We ran MACE-MPA-0+D3(BJ) (machine-learned potential) on Mg$_{2}$SnSiN$_{4}$ (I$\bar{4}$, tetragonal) and found that its G$_{VRH}$ is 73.52 GPa, its Hill Young's modulus E$_{H}$ is 189.0 GPa, its elastic modulus C$_{11}$ is 199.2 GPa, its elastic modulus C$_{12}$ is 111.1 GPa, its elastic modulus C$_{13}$ is 125.4 GPa and its elastic modulus C$_{33}$ is 198.4 GPa. We ran AM05 on CoNiPtSi3 (No. 25) and found that its near-Fermi-level density of states (DOS, window half-width ≈ 0.2 eV) is 0.548 states/eV per atom.